crystal  space group  system  functional  remark  result  experiment
hexagonal alpha-aluminium sulphide  -  -  HSE06@PBE  -  computed largest eigenvalue gap in the neighborhood of the Fermi level 4.106 eV; computed ε(lowest unoccupied) − ε(highest occupied) 4.106 eV  band gap 4.1 eV (α, 300 K)
Na3LiO2  #224  -  PBE  doubtful: it includes the strain energy of another functional's geometry  enthalpy of mixing ΔH_mix from the Fm-3m end members Na2O and Li2O 92.26 meV atom⁻¹  -
α-cristobalite GeO2  P41212  (001) surface, 7.3 Å film  HSE06@PBE  -  EA 5.77 eV  -
Ga4AlPSb4  #8  neutral Sb vacancy (site 3 of 4), 30-atom cell, μi = μi(pure element)  LDA  doubtful: it includes the strain energy of another functional's geometry  formation enthalpy 3.06 eV  -
InAlN2  R3m  Zn substituting for In, 1 in 7  r²SCAN  doubtful: the moment doesn't fit the electron count, so bands are partly filled on this k-mesh  total magnetization of the cell 0.777 Bohr magnetons; maximum spin magnetic moment on a single atom 0.117 Bohr magnetons  -
Ge2AsP  -  Si-for-As substitution (site 3 of 3) in a sheet, x_Si = 11.1%  HSE03  -  computed largest eigenvalue gap in the neighborhood of the Fermi level 0.927 eV; computed ε(lowest unoccupied) − ε(highest occupied) 0.902 eV; total magnetization of the cell 1 Bohr magnetons; maximum spin magnetic moment on a single atom 0.229 Bohr magnetons  -
InGaAl2P4  Cm  (010) surface, 6.0 Å film  PBE  -  average nearest-neighbour interatomic distance 2.379 angstrom; slab thickness d between the centres of the outermost atoms 4.574 angstrom; shortest interatomic contact 2.327 angstrom  -
Sc4Y3N7  C2/m  -  r²SCAN  -  lattice parameter along the a axis 10.97 angstrom; lattice constant b 3.316 angstrom; lattice parameter c 9.922 angstrom; lattice angle β of the conventional cell 95.44 °  -